First-principles data

We ran LAK on r2SCAN geometries on a Zn atom (bonded to 4 O; 3.51 Å from the defect) at an O vacancy with one H 3.8 Å away (charge -1; as H on metal; the missing O was bonded to 2 Ga and 1 Zn; the metals nearest to the vacant site are Zn at 1.7 Å, Ga at 1.8 Å, Zn at 2.1 Å, Zn at 2.4 Å and Zn at 2.8 Å) in amorphous Ga-Zn mixed oxide with a molar Ga-to-Zn ratio of 1:2 (remark: such values missed their lab check; a learned potential made the glass; metals trap two of the electrons, and in HSE06 such forms are almost never as stable as charge +1) and found that its C_Q(⁶⁷Zn) is -23.4 MHz.
We ran LAK on r2SCAN geometries on a Zn atom (bonded to 4 O; 2.93 Å from the defect) at an O vacancy holding one H (charge +1; as H on metal; the missing O was bonded to 4 In; nearest metals In at 2.1 Å, In at 2.2 Å, In at 2.4 Å, In at 2.7 Å and Zn at 3.0 Å) in a-In–Ga–Zn–O with cation ratio In:Ga:Zn = 2:1:3 (remark: such values missed their lab check; a learned potential made the glass) and found that its C_Q(⁶⁷Zn) is 22.4 MHz.
We ran r²SCAN on a Zn atom (bonded to 4 O; 3.37 Å from the defect) at an O vacancy holding one H (charge +1; as H on metal; the missing O was bonded to 2 Ga and 2 Zn; nearest metals Zn at 1.7 Å, Ga at 1.9 Å, Ga at 2.3 Å, Zn at 2.4 Å and Ga at 3.4 Å) in a-In–Ga–Zn–O with cation ratio In:Ga:Zn = 1:3:2 (remark: such values missed their lab check; a learned potential made the glass; the sign means little, as η is near 1) and found that its C_Q(⁶⁷Zn) is 25.0 MHz and its ηQ is 0.98.
We ran r²SCAN on a Zn atom (bonded to 4 O; 2.97 Å from the defect) at interstitial H (charge -1; as H on metal; nearest metals Zn at 1.7 Å, In at 1.9 Å, Zn at 2.7 Å, Zn at 2.8 Å and Zn at 3.0 Å) in amorphous In-Zn mixed oxide with a molar In-to-Zn ratio of 1:5 (remark: such values missed their lab check; a learned potential made the glass; usually not the lowest form at this charge; includes a lasting rearrangement of the glass) and found that its C_Q(⁶⁷Zn) is -15.2 MHz and its ηQ is 0.56.
We ran r²SCAN on a Zn atom (bonded to 3 O; to 4 O without the defect; 2.27 Å from the defect) at an O vacancy (charge 0; the missing O was bonded to 1 In and 3 Zn; nearest metals Zn at 1.9 Å, In at 2.2 Å, Zn at 2.3 Å, Zn at 2.3 Å and In at 3.3 Å) in amorphous In-Zn oxide (In:Zn = 2:1) (remark: such values missed their lab check; a learned potential made the glass; includes a lasting rearrangement of the glass) and found that its C_Q(⁶⁷Zn) is -7.5 MHz and its ηQ is 0.88.
We ran r²SCAN on a Zn atom (bonded to 3 O; to 4 O without the defect; 3.47 Å from the defect) at an O vacancy with one H 2.6 Å away (charge -1; as H on metal; the missing O was bonded to 3 In; the metals nearest to the vacant site are In at 1.9 Å, In at 2.2 Å, In at 2.3 Å, In at 2.9 Å and Zn at 3.2 Å) in a-In–Ga–Zn–O with cation ratio In:Ga:Zn = 10:1:1 (remark: such values missed their lab check; a learned potential made the glass; it may ionize in a larger cell; metals trap two of the electrons, and in HSE06 such forms are almost never as stable as charge +1) and found that its C_Q(⁶⁷Zn) is 49.9 MHz and its ηQ is 0.25.
We ran LAK on r2SCAN geometries on a Zn atom (bonded to 4 O; 3.37 Å from the defect) at an O vacancy with one H 2.6 Å away (charge -1; as H on metal; the missing O was bonded to 2 In and 2 Zn; the metals nearest to the vacant site are In at 1.6 Å, In at 1.9 Å, Zn at 2.6 Å, Zn at 2.7 Å and Zn at 2.9 Å) in a-In–Ga–Zn–O with cation ratio In:Ga:Zn = 5:1:6 (remark: such values missed their lab check; a learned potential made the glass; it may ionize in a larger cell; metals trap two of the electrons, and in HSE06 such forms are almost never as stable as charge +1) and found that its C_Q(⁶⁷Zn) is 19.1 MHz.
When a Zn atom (bonded to 5 O; 3.52 Å from the defect) at interstitial H (charge +1; as a hydroxyl; nearest metals Zn at 2.4 Å, Zn at 2.5 Å, Zn at 2.6 Å, Zn at 2.8 Å and Zn at 2.8 Å) in amorphous Ga-Zn mixed oxide with a molar Ga-to-Zn ratio of 1:5 is calculated with HSE06 on r2SCAN geometries (remark: such values missed their lab check; a learned potential made the glass), the C_Q(⁶⁷Zn) is -12.1 MHz.